Calculated properties

Co2OS (#187), at 10 GPa | DFT (PBEsol) (remark: without LO-TO splitting) | highest phonon wavenumber at q = 0 (without LO–TO splitting): 458 cm-1